When iridium substituting for hafnium (Ir(Hf)) in monoclinic hafnium oxide (spin-polarized, total moment 0 μB at charge state -1 and 1 μB at charge state -2) is calculated with HISS (remark: one charge is never the lowest (negative U)), the mass-weighted lattice relaxation ΔQ between the -1 and -2 charge states is 14.48 amu^½ Å and the largest single-atom relaxation between charge states -1 and -2 is 0.97 Å.